DFT results

Task: estimate the CCSD(T)//PBE0-D3(BJ) result for the gas-phase reaction MoO2(Me-amd)2 → MoO2(Me-amd) + Me-amd (Me-amd: N,N'-dimethylacetamidinato) (remark: not checked against measurements; the program warned about an electronic state).
Answer: bond dissociation enthalpy, ΔH_298 310.7 kJ mol⁻¹

Task: estimate the scalar-relativistic LDA result for the titanium–krypton neutral-atom pair in isolation (lowest state identified, spin-unrestricted SCF) (remark: unlike r2SCAN's).
Answer: excess of α over β electrons at an interatomic distance of 2 Å 2

Task: estimate the r2SCAN on r2SCAN+rVV10 geometries result for a surface Mo atom (bonded to 10 Mo, and to N of the adsorbate; 0.1 Å above the adsorbate-free surface's top heavy atom; one of 2 alike) beside intact adsorbed N2H4 on clean (110) surface of molybdenum (at a coverage of 0.89/nm²).
Answer: ground-state Bader charge of Mo 0.15 e and net Bader charge of the core-ionized molybdenum atom, core-hole charge included -0.29 e

Q: What does r2SCAN+rVV10//rev-vdW-DF2 give for C2H6 adsorbed on Si-terminated NbSi2(10-12) (remark: the same calculation in rev-vdW-DF2 missed its lab check on binding energies)?
A: The adsorption Gibbs free energy ΔG_ads(T, p) at T = 200 °C and p = 10 Pa, harmonic approximation is 0.72 eV, the adsorption Gibbs free energy ΔG_ads(T, p) at T = 300 °C and p = 10 Pa, harmonic approximation is 0.91 eV and the adsorption Gibbs free energy ΔG_ads(T, p) at T = 400 °C and p = 10 Pa, harmonic approximation is 1.09 eV.

Task: estimate the r2SCAN+rVV10//rev-vdW-DF2 result for *CH3CH(CH3)NC(CH3)NC(CH2)CH2 + *O → *CH3CH(CH2)NC(CH3)NC(CH2)CH2 + *OH on Cu(111) (remark: not checked against measurements).
Answer: ΔrE for separately adsorbed species 0.14 eV

Task: estimate the LAK on r2SCAN geometries result for an O atom (bonded to 2 In and 2 Zn; 3.29 Å from the defect) at interstitial H (charge +1; as a hydroxyl; nearest metals Zn at 2.4 Å, In at 2.4 Å, In at 2.7 Å, In at 2.8 Å and In at 3.0 Å) in amorphous In-Ga-Zn oxide (In:Ga:Zn = 4:2:3) (remark: such values missed their lab check; a learned potential made the glass).
Answer: ¹⁷O NMR quadrupolar coupling parameter C_Q -1.72 MHz

Q: What does r2SCAN + Boltzmann transport with a constant mean free path give for Td-NbIrTe4 [Pmn21] (r2SCAN structure, axes a < b < c) (remark: not checked against measurements; without dispersion, so weakly bound layers or chains may lie too far apart; its Fermi surface is small, so slight doping could change this greatly)?
A: The relative resistivity change in a transverse magnetic field (orbital effect, averaged over three axes, B times mean free path of 100 T nm) is 4.4 %, the relative resistivity change in a transverse magnetic field (orbital effect, averaged over three axes, B times mean free path of 1000 T nm) is 130 %, the three-axis-averaged longitudinal orbital magnetoresistance at Bλ = 100 T·nm is 1.5 % and the three-axis-averaged longitudinal orbital magnetoresistance at Bλ = 1000 T·nm is 11 %.

Task: estimate the harmonic transition-state theory on r2SCAN+rVV10//rev-vdW-DF2 result for the reaction C2* → 2 C* on Si/Ti-terminated C54-TiSi2(131) (axes a < b < c) (remark: the same calculation in rev-vdW-DF2 missed its lab check on barriers; the surface itself rearranges; the saddle has no imaginary mode on a rigid slab; a much lower path may exist).
Answer: log10 of the site-normalized backward rate constant in s⁻¹ at unit coverages, 300 °C 2.3

Q: What does DFT-LDA give for the Ruddlesden–Popper (RP) compound Ba2ZrO4 (P42/ncm film, (001) orientation, biaxial strain of 0%, a ≤ b along the ideal Ruddlesden-Popper axes) (remark: the same calculation in r2SCAN+rVV10 missed its lab check; functionals give different space groups; r2SCAN+rVV10 missed a lab check of how strain shifts anatase's soft mode)?
A: The soft-mode frequency along the a axis is 100 cm-1, the soft-mode frequency along the b axis is 100 cm-1, the wavenumber of the soft transverse optical phonon polarised along c is 161 cm-1, the relative weight of the soft mode in the phonon part of the permittivity (E ∥ a) is 0.50, the Δε_soft/ε_ion along b is 0.50 and the fraction of the c-axis ionic permittivity due to the soft mode is 0.47.

Task: estimate the ωB97M-V/C-PCM//B3LYP-D4 with no outer waters result for the aqueous half-reaction [CrO2F(OH)] + 2 H2O + 3 H⁺ + 3 e⁻ ⇌ [CrF(OH)2(H2O)3] (remark: the same calculation in ωB97M-V/SMD missed its lab check).
Answer: E° vs SHE 1.45 V

Task: estimate the harmonic transition-state theory on RPBE//rev-vdW-DF2 result for the reaction Ni(tmeda)Cl2* + Si* → Ni(tmeda)Cl* + SiCl* on Ni/Si-terminated NiSi(111) (tmeda: tetramethylethylenediamine) (remark: the surface itself rearranges; a much lower path may exist; only an estimate, as no saddle converged; further bonds break past the saddle).
Answer: log10 of the forward rate coefficient in s⁻¹ per surface site at 200 °C, for unit coverages of the reactants -2.8, log10 of the forward rate coefficient in s⁻¹ per surface site at 300 °C, for unit coverages of the reactants -0.1, log10 of the forward rate coefficient in s⁻¹ per surface site at 400 °C, for unit coverages of the reactants 1.9 and log10 of the site-normalized backward rate constant in s⁻¹ at unit coverages, 300 °C -12.0

Q: What does r2SCAN+rVV10 give for charge-compensated Sc-doped tetragonal HfO2 (P42/nmc) with Sc on 6.25% of cation sites and vacancies on 1.56% of O sites (+3% biaxial strain relative to the polar phase's (111) plane, lowest-energy orientation for this phase, one Hf30Sc2O63 SQS cell) (remark: this method missed its lab check; the tetragonal cell is distorted, and is tetragonal only on average)?
A: The average low-frequency dielectric constant at constant strain is 27.5, the out-of-plane static dielectric constant (constant strain, fourfold axis ~55° from the surface normal) is 21.5, the lowest eigenvalue of the clamped static dielectric tensor is 18.0, the middle principal static relative permittivity at fixed strain is 24.1 and the maximum principal value of the clamped static dielectric tensor (constant strain) is 40.4.

Task: estimate the PBE0-D3(BJ)//ωB97X-D3(BJ) result for the gas-phase reaction e + CF3I → CF3 + I⁺ + 2e.
Answer: 0 K thermochemical threshold energy 12.58 eV

Q: What does HSE06-D3(BJ)//r2SCAN+rVV10 give for the etch step (*Ge)2(*SiH)GeF + HF(g) + H2O(g) → (*Ge)(*SiH)GeF2 + *GeH + H2O(g) (HF breaking the Ge-Ge back bond, with H2O as the proton's relay) on Si0.5Ge0.5(100) 2×1 with a single H bonded to each dimer atom (lateral cell area of 1.22 nm²) (remark: not checked against measurements; one random arrangement of the alloy)?
A: The total co-adsorption energy of the two molecules in the initial state, negative for binding is -0.95 eV, the ΔE_rxn (separated reactants → separated products) is 0.16 eV, the ΔE from separated reactants to adsorbed products, prior to desorption is -0.26 eV and the desorption energy of the volatile product is 0.42 eV.

Q: What does r2SCAN + Boltzmann transport with a constant mean free path give for orthorhombic Al2Sn2Sr3 [Immm] (r²SCAN geometry, a < b < c setting) (remark: this method missed its lab check; a component's sign depends on the scattering that is assumed; the bands' parts of the mean Hall coefficient nearly cancel, so unequal scattering could change even its sign; so anisotropic that a polycrystal's value can lie far from the mean)?
A: The ordinary Hall coefficient for B ∥ a and ωcτ ≪ 1 at 295 K (RH < 0 for electrons) is -2.85 ×10⁻¹⁰ m³/C, the ordinary low-field Hall coefficient RH for B ∥ b at 295 K (negative for electrons) is 0.439 ×10⁻¹⁰ m³/C, the RH (ordinary, B → 0, B ∥ c, T = 295 K, negative if electron-like) is 2.92 ×10⁻¹⁰ m³/C and the low-field ordinary Hall constant at 295 K, averaged over field directions (positive if hole-like) is 0.171 ×10⁻¹⁰ m³/C.

Task: estimate the r2SCAN-D4//ωB97X-D3(BJ) result for the gas-phase dissociative electron attachment e⁻ + In(C5Me5)Me → In(C5Me5)⁻ + CH3 (remark: not checked against measurements).
Answer: 0 K thermochemical threshold energy 0.40 eV

Q: What does HSE06 ΔSCF on r2SCAN+rVV10 geometries give for a Si atom (in a molecule with no bond to the surface; bonded to 3 O and C) of intact adsorbed SiPh(OMe)3 on am-SiO2 with a surface concentration of 4.1 Si-CH3 moieties per nm² (at a coverage of 0.69/nm²) (remark: its lab check passed, but had no case like this; one small patch, and a learned potential made the glass)?
A: The EB(Si 2p3/2) (adsorbate-free surface E_vac = 0, calibrated to one experimental line) is 106.48 eV and the Si 2p3/2 BE shift from the substrate signal is -1.62 eV.

Q: What does scalar-relativistic CCSD(T) give for the gold–mercury neutral-atom pair in isolation (lowest state identified, spin-unrestricted SCF) (remark: unlike r2SCAN's)?
A: The excess of α over β electrons at an interatomic distance of 0.45 Å is 3.

Q: What does r²SCAN give for the Pd interstitial in zincblende AsGa [F-43m]?
A: The Q_Bader(Pd), q = 0 is -0.33 e.

Q: What does ωB97M-V//ωB97X-D3(BJ) give for the InH2⁺ + NiPr2 dissociation channel of isolated InH2(NiPr2)⁺ (remark: not checked against measurements)?
A: The dissociation energy at 0 K is 2.36 eV.

Task: estimate the transition-state theory on r2SCAN+rVV10 (no better than guessing on published processes) result for the initial uptake of HfCl4 after the inhibitor 3-hexyne (100 Pa; a full layer wherever it stays) on bare Cu(111) vs. a-HfO2 (6.7 OH/nm²) (precursor partial pressure 10 Pa) (remark: this method missed its lab check on sticking probabilities; first steps on ideal surfaces, not a film's selectivity; one patch of a glass that a learned potential made; the limits are for a further step that takes 1 s or no time; this approach missed its lab check on selectivity; uptake on Cu(111) is rough; uptake on HfO2 may be too high).
Answer: lower bound on log10(r_uptake on Cu(111) / r_uptake on HfO2) at 250 °C -10.5, lower bound on log10(r_uptake on Cu(111) / r_uptake on HfO2) at 350 °C -11.3, log10(uptake rate on Cu(111) / uptake rate on HfO2) at 250 °C, upper limit -0.1 and log10(uptake rate on Cu(111) / uptake rate on HfO2) at 350 °C, upper limit -0.3

Q: What does rev-vdW-DF2 give for inward diffusion of O at the Si-terminated IrSi(011) surface (axes b < a < c, the most weakly bound atom of an adsorbed layer of 5.1 O atoms/nm² (4 per cell), with the others left on the surface, from its most stable site on the surface to that up to 2.15 Å deep) (remark: not checked against measurements; the layer reconstructs the surface, and other reconstructions may be lower; metastable, as a structure with a displaced host atom lies lower; a whole plane shifted sideways, so it may depend on the slab's size; rough, as the saddle is mainly a motion of other atoms; the saddle leads to a state with another adatom moved)?
A: The kinetic prefactor (300 °C) is 6e+12 s⁻¹.

Task: estimate the ωB97M-V//ωB97X-D3(BJ) result for gaseous V(SH)2 (name: bis(sulfanyl)vanadium) (remark: not checked against measurements; spin-contaminated).
Answer: vertical ionisation energy (VIE) 8.71 eV

Q: What does CCSD(T)//ωB97X-D3(BJ) give for gaseous WH2Cl3 (name: trichlorodihydridotungsten) (remark: not checked against measurements; a structure keeps a stray imaginary mode)?
A: The vertical ionisation energy (VIE) is 8.38 eV, the adiabatic IE is 8.23 eV, the EA_vert is 1.68 eV and the EA (adiabatic) is 2.29 eV.